Simulation summary

Calculations on amorphous B–Ge–Si–O (25.6 at.% B, 6 at.% Ge, 6 at.% Si and 62.4 at.% O) with r²SCAN+rVV10 (remark: a learned potential made the glass) yield a high-frequency dielectric constant ε∞ of 2.26 and an ε_static of 3.88.

With r²SCAN+rVV10, we obtain for amorphous Al–La–Ti–O (29.9 at.% Al, 6.3 at.% La, 3.1 at.% Ti and 60.6 at.% O) (remark: a learned potential made the glass) a ⟨Z*⟩ of Al of 2.80 e, a ⟨Z*⟩ of La of 4.02 e, a ⟨Z*⟩ of O of -2.02 e and a ⟨Z*⟩ of Ti of 4.21 e.

With r²SCAN+rVV10, we obtain for amorphous Si–Al–O–N (32.4 at.% Si, 9.1 at.% Al, 18.7 at.% O and 39.8 at.% N) (remark: a learned potential made the glass) a high-frequency dielectric constant ε∞ of 3.54 and an ε_static of 7.88.

Calculations on amorphous Hf–Zr–O (28 at.% Hf, 5.3 at.% Zr and 66.7 at.% O) with r²SCAN (remark: a learned potential made the glass) yield a static k value of 19.136.

With r²SCAN, we obtain for amorphous FeHfP (atomic ratio Fe:Hf:P = 72:6:22) (remark: a learned potential made the glass) a mass density ρm of 7.694 g/cm³, a ⟨CN⟩ of 12.08, an average bond distance of 2.596 Å and a formation energy of -0.193 eV atom⁻¹.

With r²SCAN+rVV10, we obtain for amorphous Si–Al–O–N (32.9 at.% Si, 9.3 at.% Al, 13.9 at.% O and 43.9 at.% N) (remark: a learned potential made the glass) a ⟨Z*⟩ of Al of 2.79 e, a ⟨Z*⟩ of N of -2.38 e, a ⟨Z*⟩ of O of -2.04 e and a ⟨Z*⟩ of Si of 3.25 e.

Calculations on amorphous AgGeTeSe (atomic ratio Ag:Ge:Te:Se = 18:27:30:25) with r²SCAN+rVV10 (remark: a learned potential made the glass; this method failed its lab check; its conductivities tend to be low) yield a κAF(100 K) of 0.158 W/m-K, a κAF(150 K) of 0.166 W/m-K, a κAF(200 K) of 0.169 W/m-K, a κAF(250 K) of 0.170 W/m-K, a κAF(400 K) of 0.172 W/m-K and a κAF(500 K) of 0.172 W/m-K.

With r²SCAN+rVV10, we obtain for amorphous In–Hf–Zn–O (22.5 at.% In, 9.9 at.% Hf, 7.1 at.% Zn and 60.6 at.% O) (remark: a learned potential made the glass) a high-frequency dielectric constant ε∞ of 4.31 and an ε_static of 17.3.

Calculations on amorphous AsSe (atomic ratio As:Se = 33:67) with r²SCAN+rVV10 (remark: a learned potential made the glass; this method failed its lab check; its conductivities tend to be low) yield a κAF(600 K) of 0.156 W/m-K.

With r²SCAN+rVV10, we obtain for amorphous BC (atomic ratio B:C = 38:62, 3.042 g/cc) (remark: a learned potential made the glass) a tensile modulus of 570.392 GPa, a ⟨CN⟩ of 4.307, an average bond distance of 1.595 Å, a formation energy of 0.510 eV atom⁻¹ and a scalar pressure of 24.865 GPa.

With r²SCAN+rVV10, we obtain for amorphous La–Si–Al–O–N (23.4 at.% La, 14.3 at.% Si, 2 at.% Al, 47.7 at.% O and 12.7 at.% N) (remark: a learned potential made the glass) a ⟨Z*⟩ of Al of 2.69 e, a ⟨Z*⟩ of La of 4.03 e, a ⟨Z*⟩ of N of -2.65 e, a ⟨Z*⟩ of O of -2.30 e and a ⟨Z*⟩ of Si of 3.06 e.

Calculations on amorphous AgTeSe (atomic ratio Ag:Te:Se = 5:70:25) with r²SCAN with HSE06's shift (remark: a learned potential made the glass) yield a refractive index at 1550 nm of 4.830.